Simulation summary

Ag2CuAl9 (space group P-3m1)
functional: r²SCAN
phonon-limited resistivity at 300 K: 7.6 μΩ cm

Zn7S2Se2Te3 (space group C2/m)
functional: HSE06
calculated band gap: 0.00 eV

WNb2Mo3 (space group Cmmm)
functional: LDA (VWN)
density of states within about 0.2 eV of the Fermi level: 0.538 states/eV per atom

NiGeO3 (space group R-3)
functional: HSEsol
calculated band gap: 4.82 eV